Calculated properties

| Crystal | Case | Functional | Remark | Result |
|---|---|---|---|---|
| V_O in a monoclinic-HfO2(001) stack between TiN(111) electrodes | d = 0.9 Å from the electrode's outermost plane, interface 2, 1 Hf + 3 Ti coordination, 6.3×10¹³ cm^-2 | r²SCAN | one site in one model | Bader charge transfer from defect to electrode, in electrons gained by the electrode 0.81; shortest cross-vacancy distance d_Hf–Ti 2.84 Å |
| O vacancy in a stack of orthorhombic Hf0.5Zr0.5O2 between TiN(111) electrodes | in orthorhombic Hf0.5Zr0.5O2, 4.4 Å from the outermost electrode plane at interface 1, site coordinated by 2 Hf and 1 Zr, 6.3×10¹³ cm⁻² | r²SCAN | one site in one model; unstable Bader basins | Bader charge transfer from defect to electrode, in electrons gained by the electrode 0.20 |